formula & theory & minimum interfacial distance [Å] \\
\hline
HoN(100)/Si(111), lattice match 2 & r2SCAN+rVV10 & 1.80 \\